DFT results

compound & space group & system & method & remark & result \\
\hline
orthorhombic NbGa & Cmcm & ε_biax = -0.5% in the (010) plane & SevenNet-0 (machine-learned potential) & - & energy relative to the unstrained cell 0.601 meV/atom; mean in-plane stress, positive in tension -1.166 GPa \\
Zr3C2S & P63/mmc & - & DFT (r2SCAN) & - & resistivity from phonons at 300 K (in the basal plane) 15.75 μΩ cm; resistivity from phonons at 300 K (along c) 33.60 μΩ cm; electron-phonon coupling constant λ 0.181; electrons' mean free path at 300 K 16.02 nm \\
orthorhombic Cs₂TiSe₃ & Cmcm & biaxially strained by +2% in the (010) plane, cell otherwise fixed & DFT (r2SCAN) & without LO-TO splitting & highest zone-center phonon frequency 353 cm⁻¹ \\
MgHgZn2Te2Se2 & C2 & - & SevenNet-0 (machine-learned potential) & - & bulk modulus 43 GPa \\